DD-PBE0 run on F_O in amorphous In-Ga-Zn-O (In:Ga:Zn = 10:1:1), site: O, original coordination: 4 In (2.15, 2.15, 2.21, 2.21 Å) (remark: a learned potential made the glass; not checked against measurements; one site in one model) finished: (+1/-1) defect level below the bottom of the conduction band = -1.63 eV
HSE06 run on single O2 molecule in an interstitial position in amorphous 2:1 In-Ga oxide, mean over sites beside voids (remark: a learned potential made the glass; not checked against measurements, and a related check on crystals missed) finished: (0/-2) defect level below the bottom of the conduction band = 0.61 eV, (0/-1) defect level below the bottom of the conduction band = 0.81 eV, (-1/-2) defect level below the bottom of the conduction band = 0.40 eV
DD-PBE0 run on a-InGaZnO4:O_i, site with a peroxide configuration at q = 0, one O bonded to two In (2.16, 2.40 Å), the other to Ga (1.86 Å) and In (2.24 Å) (remark: a learned potential made the glass; not checked against measurements, and a related check on crystals missed; one site in one model) finished: (0/-2) defect level below the bottom of the conduction band = 1.68 eV, (0/-2) defect level above the top of the valence band = 1.65 eV
HSE06 (relaxed in HSE06) run on O interstitial in an amorphous Ga-Zn mixed oxide (Ga:Zn = 5:1 by moles of metal), site that at defect charge 0 hosts a peroxo group, with two O–Ga bonds of 1.94 and 2.03 Å from one O and two of 1.91 and 2.08 Å from the other (remark: a learned potential made the glass; not checked against measurements, and a related check on crystals missed; one site in one model; a lower form of another sort isn't counted) finished: (0/-1) defect level below the bottom of the conduction band = 1.35 eV, (-1/-2) defect level below the bottom of the conduction band = 2.30 eV, (0/-1) defect level above the top of the valence band = 1.99 eV, (-1/-2) defect level above the top of the valence band = 1.05 eV
HISS run on interstitially incorporated O2 molecule in amorphous-phase Ga2O3, adjacent to a void, where the charge 0 state is a triplet O2 molecule with no metal bound to either O (remark: a learned potential made the glass; not checked against measurements, and a related check on crystals missed; one site in one model) finished: (0/-2) defect level below the bottom of the conduction band = 1.70 eV, (0/-1) defect level below the bottom of the conduction band = 1.94 eV, (-1/-2) defect level below the bottom of the conduction band = 1.46 eV
HSE06 (relaxed in HSE06) run on N on O's site in amorphous In-Ga oxide (In:Ga = 3:1), at an O site originally bonded to Ga at 1.93 Å, Ga at 1.93 Å, In at 2.13 Å (remark: a learned potential made the glass; not checked against measurements, and a related check on crystals missed; one site in one model) finished: (+1/0) defect level below the bottom of the conduction band = 0.13 eV, (0/-1) defect level below the bottom of the conduction band = 0.68 eV, (+1/-1) defect level above the top of the valence band = 1.93 eV, (+1/0) defect level above the top of the valence band = 2.21 eV, (0/-1) defect level above the top of the valence band = 1.65 eV
HSE06 run on substitutional nitrogen impurity (N_O) in amorphous In2O3, site: O, original coordination: 4 In (2.12, 2.13, 2.26, 2.36 Å) (remark: a learned potential made the glass; not checked against measurements, and a related check on crystals missed; the RPA puts such levels lower in energy; one site in one model) finished: (+1/-1) defect level below the bottom of the conduction band = 0.48 eV
HSE06 (relaxed in HSE06) run on N_O defect in a-Ga-Zn-O (Ga/Zn = 1/1), on a host O site, original nearest neighbours Ga (1.83 Å), Ga (1.88 Å) and Zn (1.99 Å) (remark: a learned potential made the glass; not checked against measurements, and a related check on crystals missed; one site in one model) finished: (+1/0) defect level below the bottom of the conduction band = 1.41 eV, (0/-1) defect level below the bottom of the conduction band = 1.19 eV, (+1/-1) defect level above the top of the valence band = 1.68 eV, (+1/0) defect level above the top of the valence band = 1.57 eV, (0/-1) defect level above the top of the valence band = 1.79 eV
HSE06 (relaxed in HSE06) run on O at an interstitial site in amorphous In-Ga-Zn oxide (In:Ga:Zn = 1:3:2 at. ratio), local structure when q = 0: peroxide unit, O–Ga/O–Zn = 1.92/2.12 Å for one O and 1.89/2.00 Å for the other (remark: a learned potential made the glass; not checked against measurements, and a related check on crystals missed; one site in one model) finished: (0/-1) defect level below the bottom of the conduction band = 0.73 eV, (-1/-2) defect level below the bottom of the conduction band = 1.50 eV, (0/-2) defect level above the top of the valence band = 1.74 eV, (0/-1) defect level above the top of the valence band = 2.12 eV, (-1/-2) defect level above the top of the valence band = 1.36 eV
HSE06 run on O at an interstitial site in amorphous In-Ga-Zn oxide (In:Ga:Zn = 2:1:2 at. ratio), site with a peroxide configuration at q = 0, one O bonded to two Zn (1.94, 1.95 Å), the other to Ga (1.90 Å) and Zn (2.10 Å) (remark: a learned potential made the glass; not checked against measurements, and a related check on crystals missed; the RPA puts such levels lower in energy; one site in one model) finished: (0/-2) defect level below the bottom of the conduction band = 0.65 eV
DD-PBE0 run on V_O in amorphous Ga-Zn-O (Ga:Zn = 1:5 at. ratio), simulation cell of 150 atoms, sample ID 5 (remark: a learned potential made the glass; not checked against measurements) finished: energy of the conduction band minimum relative to the (+2/0) transition level, between each charge state's most favourable site = 0.57 eV
HISS run on O at an interstitial site in amorphous In-Ga-Zn oxide (In:Ga:Zn = 3:1:1 at. ratio), where, in charge state 0, a peroxide bond joins an O lying 2.08 Å from Ga and 2.11 Å from In to an O lying 2.18, 2.24 and 2.43 Å from three In atoms (remark: a learned potential made the glass; not checked against measurements, and a related check on crystals missed; one site in one model) finished: (0/-2) defect level below the bottom of the conduction band = 1.46 eV, (0/-2) defect level above the top of the valence band = 1.77 eV
r2SCAN run on F_O in amorphous In-Ga-Zn-O (In:Ga:Zn = 3:1:2), site: O, original coordination: 4 In (2.10, 2.18, 2.21, 2.27 Å) (remark: a learned potential made the glass; not checked against measurements; one site in one model; in a larger cell the conduction band may take its electrons; includes a lasting rearrangement of the glass) finished: (+1/-1) defect level below the bottom of the conduction band = -1.47 eV
r2SCAN run on N on O's site in amorphous In-Zn oxide (In:Zn = 1:3), at an O site originally bonded to Zn at 1.93 Å, Zn at 1.96 Å, In at 2.17 Å, Zn at 2.19 Å (remark: a learned potential made the glass; not checked against measurements, and a related check on crystals missed; a single hole may be bound too weakly; one site in one model) finished: (+1/0) defect level below the bottom of the conduction band = 0.24 eV, (0/-1) defect level below the bottom of the conduction band = 0.25 eV, (+1/0) defect level above the top of the valence band = 0.70 eV, (0/-1) defect level above the top of the valence band = 0.69 eV
DD-PBE0 run on O at an interstitial site in amorphous In-Ga-Zn oxide (In:Ga:Zn = 4:1:1 at. ratio), at a site where it rests at charge 0 as a peroxide ion, with O bonded to Ga at 1.94 Å, Zn at 2.11 Å, In at 2.47 Å, and O bonded to In at 2.25 Å, In at 2.29 Å (remark: a learned potential made the glass; not checked against measurements, and a related check on crystals missed; one site in one model) finished: (0/-2) defect level below the bottom of the conduction band = 1.03 eV, (0/-2) defect level above the top of the valence band = 1.95 eV
HISS run on Cl_O in amorphous In-Ga-Zn-O (In:Ga:Zn = 1:1:2), O site with initial bond lengths O–Zn = 1.93, 2.01, 2.11 Å and O–In = 2.08 Å (remark: a learned potential made the glass; not checked against measurements; one site in one model; the ion has left its site, so it's more like an interstitial near a neutral vacancy) finished: (+1/-1) defect level below the bottom of the conduction band = -0.02 eV
DD-PBE0 run on N_O in amorphous In-Ga-Zn-O (In:Ga:Zn = 2:2:1), fourfold O site in the pristine host, with Zn at 1.91 Å and In at 2.14, 2.18 and 2.25 Å (remark: a learned potential made the glass; not checked against measurements, and a related check on crystals missed; one site in one model) finished: (+1/-1) defect level below the bottom of the conduction band = 1.13 eV, (+1/-1) defect level above the top of the valence band = 2.43 eV
DD-PBE0 run on O interstitial in an amorphous In-Ga mixed oxide (In:Ga = 1:2 by moles of metal), where the defect of charge 0 is a peroxide species, first O coordinated to Ga at 1.95 Å and In at 2.18 Å, second to In at 2.14 and 2.15 Å (remark: a learned potential made the glass; not checked against measurements, and a related check on crystals missed; one site in one model; includes a lasting rearrangement of the glass) finished: (0/-2) defect level below the bottom of the conduction band = 1.39 eV, (0/-2) defect level above the top of the valence band = 2.69 eV
r2SCAN run on peroxide O-O dimer (self-trapped holes, defect charge +2) in amorphous In-Zn-O (2:1 In:Zn), on atoms within a few Å of an O site at the top of the valence band, originally bonded to Zn at 1.90 Å, Zn at 2.06 Å, In at 2.19 Å, In at 2.34 Å (remark: a learned potential made the glass; not checked against measurements, and a related check on crystals missed; a single hole may be bound too weakly; one site in one model) finished: (+2/+1) defect level below the bottom of the conduction band = 0.75 eV, (+2/+1) defect level above the top of the valence band = 0.16 eV
r2SCAN run on O interstitial in an amorphous In-Zn mixed oxide (In:Zn = 1:5 by moles of metal), at a site where it rests at charge 0 as a peroxide ion, with O bonded to Zn at 1.99 Å, In at 2.21 Å, and O bonded to Zn at 2.03 Å, In at 2.20 Å, In at 2.47 Å (remark: a learned potential made the glass; not checked against measurements, and a related check on crystals missed; a single hole may be bound too weakly; one site in one model; includes a lasting rearrangement of the glass) finished: (0/-1) defect level below the bottom of the conduction band = 0.45 eV, (-1/-2) defect level below the bottom of the conduction band = 0.64 eV, (0/-1) defect level above the top of the valence band = 0.55 eV, (-1/-2) defect level above the top of the valence band = 0.35 eV
r2SCAN+rVV10 with spin–orbit coupling run on Sn adsorbed on free-standing single-layer h-BN (remark: the conduction band edge is a weakly bound state; such values missed their lab check) finished: (+2/+1) defect level below the bottom of the conduction band = 6.99 eV, (+1/0) defect level below the bottom of the conduction band = 4.43 eV, (0/-1) defect level below the bottom of the conduction band = 0.90 eV
HISS run on N_O defect in a-In-Zn-O (In/Zn = 1/2), on a host O site, original nearest neighbours Zn (1.95 Å), Zn (2.03 Å), In (2.12 Å) and In (2.51 Å) (remark: a learned potential made the glass; not checked against measurements, and a related check on crystals missed; a single hole may be bound too weakly; one site in one model) finished: (0/-1) defect level below the bottom of the conduction band = 0.59 eV, (0/-1) defect level above the top of the valence band = 2.53 eV
HISS run on F_O defect in a-In-Ga-O (In/Ga = 1/5), averaged across sites (remark: a learned potential made the glass; not checked against measurements; some of its traps are shallow in r2SCAN, and may ionise in a larger cell) finished: (+1/-1) defect level below the bottom of the conduction band = -0.12 eV
HISS run on F on O's site in amorphous In-Zn oxide (In:Zn = 5:1), at an O site originally bonded to In at 2.09 Å, In at 2.10 Å, In at 2.16 Å (remark: a learned potential made the glass; not checked against measurements; one site in one model; may include the glass's own relaxation; the ion has left its site, so it's more like an interstitial near a neutral vacancy) finished: (+1/-1) defect level below the bottom of the conduction band = -0.82 eV
HISS run on interstitial H in amorphous In-Ga-Zn oxide (In:Ga:Zn = 2:1:3), 162-atom sample no. 1 (remark: a learned potential made the glass; not checked against measurements) finished: depth of the (+1/-1) level below the conduction band edge with each charge state at its most stable site and only the hydride counted at -1 = -0.65 eV, energy of the conduction band minimum relative to the (+1/-1) transition level, between each charge state's most favourable site = -0.49 eV
HSE06 (relaxed in HSE06) run on O at an interstitial site in amorphous In-Ga-Zn oxide (In:Ga:Zn = 3:2:1 at. ratio), averaged across sites (remark: a learned potential made the glass; not checked against measurements, and a related check on crystals missed) finished: (0/-1) defect level below the bottom of the conduction band = 0.44 eV, (-1/-2) defect level below the bottom of the conduction band = 1.25 eV, (0/-2) defect level above the top of the valence band = 1.65 eV, (0/-1) defect level above the top of the valence band = 2.05 eV, (-1/-2) defect level above the top of the valence band = 1.24 eV
DD-PBE0 run on H at an interstitial site in amorphous In-Ga-Zn oxide (In:Ga:Zn = 1:3:6 at. ratio), simulation cell of 154 atoms, sample ID 5 (remark: a learned potential made the glass; not checked against measurements) finished: depth of the (+1/-1) level below the conduction band edge with each charge state at its most stable site and only the hydride counted at -1 = -0.25 eV, energy of the conduction band minimum relative to the (+1/-1) transition level, between each charge state's most favourable site = -0.20 eV
HISS run on O interstitial in an amorphous Ga-Zn mixed oxide (Ga:Zn = 1:2 by moles of metal), where the defect of charge 0 is a peroxide species, first O coordinated to Ga at 1.89 Å and Zn at 1.98 Å, second to Zn at 1.96 and 1.98 Å (remark: a learned potential made the glass; not checked against measurements, and a related check on crystals missed; one site in one model) finished: (0/-2) defect level below the bottom of the conduction band = 1.66 eV, (0/-2) defect level above the top of the valence band = 2.15 eV
HSE06 run on single O2 molecule in an interstitial position in amorphous 2:1 Ga-Zn oxide, at a site beside a void where it rests at charge 0 as a triplet O2 molecule, with O bonded to Zn at 2.34 Å, Zn at 2.48 Å, and O bonded to Zn at 2.37 Å (remark: a learned potential made the glass; not checked against measurements, and a related check on crystals missed; one site in one model; includes a lasting rearrangement of the glass) finished: (0/-2) defect level below the bottom of the conduction band = 1.18 eV, (0/-1) defect level below the bottom of the conduction band = 1.61 eV, (-1/-2) defect level below the bottom of the conduction band = 0.76 eV
DD-PBE0 run on N_O in amorphous In-Ga-Zn-O (In:Ga:Zn = 1:4:1), O site, first coordination shell in the undefected structure: 3 Ga at 1.81, 1.93, 1.94 Å (remark: a learned potential made the glass; not checked against measurements, and a related check on crystals missed; a single hole may be bound too weakly; one site in one model; includes a lasting rearrangement of the glass) finished: (0/-1) defect level below the bottom of the conduction band = 2.21 eV, (0/-1) defect level above the top of the valence band = 2.13 eV
HISS run on N_O in amorphous In-Ga-Zn-O (In:Ga:Zn = 2:1:1), on a host O site, original nearest neighbours Zn (1.91 Å), Zn (1.95 Å), In (2.18 Å) and In (2.28 Å) (remark: a learned potential made the glass; not checked against measurements, and a related check on crystals missed; a single hole may be bound too weakly; one site in one model) finished: (+1/0) defect level below the bottom of the conduction band = 1.43 eV, (0/-1) defect level below the bottom of the conduction band = 0.94 eV, (+1/0) defect level above the top of the valence band = 1.95 eV, (0/-1) defect level above the top of the valence band = 2.44 eV
HSE06 run on an O vacancy in amorphous In-Ga-Zn oxide (In:Ga:Zn = 1:2:1), 171-atom sample no. 6 (remark: a learned potential made the glass; not checked against measurements; the RPA puts such levels lower in energy) finished: energy of the conduction band minimum relative to the (+2/0) transition level, between each charge state's most favourable site = -0.08 eV